Computed values

Task: estimate the TASK result for a Ge vacancy near the interface of coherently strained Si0.5Ge0.5 on a Si(001) substrate (d_int = 3.5 Å in Si0.5Ge0.5 (interface #1), 1NN shell: 2 Ge, 2 Si) (remark: one site in one model; shallow levels aren't counted; a nearby site is lower; a lower state of another sort isn't counted).
Answer: stable charge with the Fermi level at the VBM of Si0.5Ge0.5 0.00 e and stable charge with the Fermi level at the CBM of Si0.5Ge0.5 -2 e